Computed values

According to DFT-PBE, TiSi2C2Sn (P3m1) has a D(E) averaged from about 0.4 eV below to about 0.4 eV above EF of 0.502 states/eV per atom.
According to revTPSS, LaNi3B4O12 (R32) has a D(E) averaged from about 0.4 eV below to about 0.4 eV above EF of 0.254 states/eV per atom, a spin polarisation of the electronic states near the Fermi level of 97.39 % and a maximum local spin moment of 0.914 μB.
At the revPBE level, the scandium niobium vanadium boride ScNb2VB4 (P1) (P1 configuration, 50% heteroatomic pairs) shows a D(E) averaged from about 0.4 eV below to about 0.4 eV above EF of 0.428 states/eV per atom.
At the DFT-PBEsol level, TaNb2Mo3Co7 (R3m) shows a D(E) averaged from about 0.4 eV below to about 0.4 eV above EF of 1.247 states/eV per atom, a spin polarisation of the electronic states near the Fermi level of -0.50 % and a maximum local spin moment of 0.127 μB.
At the DFT-PBE level, β-BiPd (+1.6% (100) biaxial strain) shows a D(E) averaged from about 0.4 eV below to about 0.4 eV above EF of 0.450 states/eV per atom.
According to DFT-r2SCAN, TaSiC2 (Pm) (-2.25% [001] uniaxial strain, lateral dimensions fixed) has a D(E) averaged from about 0.4 eV below to about 0.4 eV above EF of 0.307 states/eV per atom, an elastic strain energy of 6.863 meV atom⁻¹ and a uniaxial normal stress (compression negative) of -7.996 GPa.
At the DFT-PBE level, NbSiC2 (P3m1) (P3m1 configuration, 38% heteroatomic pairs) shows a D(E) averaged from about 0.4 eV below to about 0.4 eV above EF of 0.399 states/eV per atom.
According to DFT-PBE, the lanthanum titanium aluminum oxide La2TiAl3O9 (Cmmm) has a D(E) averaged from about 0.4 eV below to about 0.4 eV above EF of 0.167 states/eV per atom, a spin polarisation of the electronic states near the Fermi level of 99.79 % and a maximum local spin moment of 0.966 μB.
At the PBE+SOC level, ordered W0.75Mo0.25Te2 (Pm) (P = 2 GPa) shows a D(E) averaged from about 0.4 eV below to about 0.4 eV above EF of 0.320 states/eV per atom.
At the DFT-PBEsol level, the niobium tungsten oxide Nb3WO8 (Cmmm) ((100) biaxial strain, ε∥ = +1.5%, ε⊥ = 0) shows a D(E) averaged from about 0.4 eV below to about 0.4 eV above EF of 0.482 states/eV per atom, an elastic strain energy of 9.546 meV atom⁻¹ and a mean in-plane stress σ∥ (positive = tensile) of 9.071 GPa.
At the DFT-PBEsol level, the chromium niobium hafnium nitride CrNbHfN3 (P3m1) (remark: not the ground state) shows a D(E) averaged from about 0.4 eV below to about 0.4 eV above EF of 0.375 states/eV per atom and a maximum local spin moment of 1.947 μB.
According to DFT-PBE, ZrNbRu2Si2 (Pm) has a D(E) averaged from about 0.4 eV below to about 0.4 eV above EF of 0.638 states/eV per atom.
According to DFT-PBE, Ru2PtAg intermetallic (P3m1) (-1.5% (0001) biaxial strain) has a D(E) averaged from about 0.4 eV below to about 0.4 eV above EF of 0.688 states/eV per atom.
According to DFT-PBEsol, Sn5Pb7Si4 (P3m1) has a D(E) averaged from about 0.4 eV below to about 0.4 eV above EF of 0.291 states/eV per atom.
At the DFT-PBEsol level, the manganese platinum telluride Mn3PtTe4 (C2/m) (non-spin-polarized) shows a D(E) averaged from about 0.4 eV below to about 0.4 eV above EF of 1.157 states/eV per atom.
According to DFT-PBE, Ca3PVO7 (I4mm) has a D(E) averaged from about 0.4 eV below to about 0.4 eV above EF of 0.186 states/eV per atom, a spin polarisation of the electronic states near the Fermi level of 57.38 % and a maximum local spin moment of 1.389 μB.